Br9 Cs1 Rb2 Sn3 (P-3m1) by rSCAN (remark: doubtful: it includes the strain energy of another functional's geometry) → mixing enthalpy with respect to Pm-3m CsSnBr3 and Pm-3m RbSnBr3 -0.392 meV per atom